formula; space group; functional; remark; formation enthalpy [eV per atom]
CoTi2Si2; C2/m; optB88-vdW; doubtful: it includes the strain energy of another functional's geometry; -0.72